r²SCAN run on calcium scandium sulfide Ca6ScS8 (No. 225) finished: colour CIELAB (L*) = 41, colour CIELAB (a*) = -2, colour CIELAB (b*) = -6, colour CIELAB (C*) = 6
r²SCAN run on CaLa3Zn2 (Pmc21) finished: colour CIELAB (L*) = 84, colour CIELAB (a*) = -1, colour CIELAB (b*) = 3, colour CIELAB (C*) = 3
r²SCAN run on intermetallic Sc4Ru2CuSn (No. 166) finished: colour CIELAB (L*) = 72, colour CIELAB (a*) = -2, colour CIELAB (b*) = -1, colour CIELAB (C*) = 3
r²SCAN run on calcium gold germanide Ca5Au4Ge (No. 123) finished: colour CIELAB (L*) = 78, colour CIELAB (a*) = 18, colour CIELAB (b*) = 11, colour CIELAB (C*) = 21
r²SCAN run on Ru2AlSi (Fm-3m) finished: colour CIELAB (L*) = 61, colour CIELAB (a*) = -8, colour CIELAB (b*) = -12, colour CIELAB (C*) = 14
r²SCAN run on intermetallic Mg5ZrPd6 (No. 71) finished: colour CIELAB (L*) = 82, colour CIELAB (a*) = -2, colour CIELAB (b*) = 6, colour CIELAB (C*) = 6
r²SCAN run on GaSc3CN (No. 164) finished: colour CIELAB (L*) = 75, colour CIELAB (a*) = 0.00, colour CIELAB (b*) = 17, colour CIELAB (C*) = 17
r²SCAN run on intermetallic Y2Pt4Ga3 (No. 64) finished: colour CIELAB (L*) = 77, colour CIELAB (a*) = 0.00, colour CIELAB (b*) = 7, colour CIELAB (C*) = 7
r²SCAN run on intermetallic Ti3Fe2Ru (No. 123) finished: colour CIELAB (L*) = 80, colour CIELAB (a*) = 1, colour CIELAB (b*) = 0.00, colour CIELAB (C*) = 1
r²SCAN run on scandium magnesium titanium nitride ScMgTi2N (No. 123) finished: colour CIELAB (L*) = 76, colour CIELAB (a*) = 1, colour CIELAB (b*) = 4, colour CIELAB (C*) = 4
r²SCAN run on Zr4GeC2Sb (No. 187) finished: colour CIELAB (L*) = 75, colour CIELAB (a*) = 1, colour CIELAB (b*) = 1, colour CIELAB (C*) = 2
r²SCAN run on TaMn4Zn (F-43m) finished: colour CIELAB (L*) = 83, colour CIELAB (a*) = 1, colour CIELAB (b*) = 5, colour CIELAB (C*) = 5
r²SCAN run on intermetallic Mg4RhPt2 (No. 166) finished: colour CIELAB (L*) = 84, colour CIELAB (a*) = -2, colour CIELAB (b*) = 7, colour CIELAB (C*) = 8
r²SCAN run on intermetallic MgV2Rh3 (No. 123) finished: colour CIELAB (L*) = 81, colour CIELAB (a*) = 2, colour CIELAB (b*) = 0.00, colour CIELAB (C*) = 2
r²SCAN run on intermetallic HoCd3 (No. 63) finished: colour CIELAB (L*) = 81, colour CIELAB (a*) = 1, colour CIELAB (b*) = 5, colour CIELAB (C*) = 5
r²SCAN run on magnesium silicide MgSi2 (No. 166) finished: colour CIELAB (L*) = 70, colour CIELAB (a*) = -4, colour CIELAB (b*) = -6, colour CIELAB (C*) = 7
r²SCAN run on Sr2Rh2Al (Immm) finished: colour CIELAB (L*) = 73, colour CIELAB (a*) = 1, colour CIELAB (b*) = 2, colour CIELAB (C*) = 2
r²SCAN run on intermetallic Sr2PtAg3 (No. 8) finished: colour CIELAB (L*) = 79, colour CIELAB (a*) = -1, colour CIELAB (b*) = 9, colour CIELAB (C*) = 9
r²SCAN run on titanium iron germanide Ti2Fe3Ge2 (No. 160) finished: colour CIELAB (L*) = 77, colour CIELAB (a*) = 0.00, colour CIELAB (b*) = 0.00, colour CIELAB (C*) = 0.00
r²SCAN run on intermetallic Ti3Ni2Cu3 (No. 189) finished: colour CIELAB (L*) = 78, colour CIELAB (a*) = 3, colour CIELAB (b*) = -1, colour CIELAB (C*) = 3
r²SCAN run on Ba2PtCu3Sb4 (P-4m2) finished: colour CIELAB (L*) = 70, colour CIELAB (a*) = -1, colour CIELAB (b*) = -7, colour CIELAB (C*) = 7
r²SCAN run on intermetallic Mg6Pd5Au (No. 65) finished: colour CIELAB (L*) = 84, colour CIELAB (a*) = 5, colour CIELAB (b*) = 11, colour CIELAB (C*) = 12
r2SCAN+rVV10 run on Y6AsTe2Se3 (No. 12) finished: colour CIELAB (L*) = 55, colour CIELAB (a*) = 17, colour CIELAB (b*) = 12, colour CIELAB (C*) = 21
r²SCAN run on palladium telluride Pd2Te (No. 139) finished: colour CIELAB (L*) = 81, colour CIELAB (a*) = -2, colour CIELAB (b*) = 3, colour CIELAB (C*) = 4